| Crystal | Method | Co-L bond length in the reactant (L = leaving ligand, bound through P) [Å] | Total Mayer-Wiberg bond order to the leaving ligand | Relaxed force constant (1/compliance constant) of the scissile bond [N/m] | Q_Bader(L), L = leaving ligand, reactant geometry [e] | ΔE_elec for dissociation into unrelaxed fragments [kJ/mol] |
|---|---|---|---|---|---|---|
| gas-phase reaction CoCl2(PH3) → CoCl2 + PH3 | PBE0-D3(BJ) | 2.394 | 0.39 | 75 | 0.19 | 100 |